First-principles data

## SnBr<sub>2</sub> (tin bromide) [#12]
HSE06 results
calculated energy band gap: 2.50 eV
experimental value: SnBr2 (Pnma): band gap 3.4 eV

## LiO8 [C2]
HSE12s results
remark: doubtful: it relaxed to a cell whose proportions differ from the given one's by over 8%
calculated energy band gap: 0.00 eV

## KNaCu<sub>2</sub>Te<sub>2</sub> (potassium sodium copper telluride) [#164]
r2SCAN+rVV10 results
calculated energy band gap: 1.07 eV

## Fr2AgGaF6 [Fm-3m]
HSE06 results
calculated energy band gap: 4.84 eV

## intermetallic Pt<sub>2</sub>AgAu<sub>5</sub> [#139]
HSE06 results
calculated energy band gap: 0.00 eV

## HfZrO<sub>4</sub> (hafnium zirconium oxide) [#31]
DD-RSH-CAM+SOC results
calculated energy band gap: 5.49 eV

## intermetallic ReCu<sub>4</sub>In [#216]
HSE06 results
calculated energy band gap: 0.00 eV

## LaTeF [R-3m]
LC-ωPBE results
calculated energy band gap: 6.16 eV

## SnSiGe<sub>2</sub>S<sub>4</sub>Se<sub>4</sub> [#12]
MGGAC results
calculated energy band gap: 0.39 eV

## GeSi<sub>7</sub> [#146], lattice fixed to that of SnSi<sub>7</sub>
HSE06 results
remark: doubtful
calculated energy band gap: 0.24 eV

## Cu2ZnSnS4 [I-4], +3% uniaxial strain along [001], other dimensions held
r2SCAN+SOC results
calculated energy band gap: 0.39 eV

## AgSO3 [P21/m]
r2SCAN results
calculated energy band gap: 1.64 eV